We ran RPA+ on HSE06's orbitals on vacancy-mediated germanium diffusion on the silicon sublattice in 4H-SiC (2- charge state, unpaired electrons: 2) (remark: The program warned of gap_may_close and lost_moment; this method missed its lab check) and found that its activation energy for migration in the (0 0 1) plane is 3.04 eV.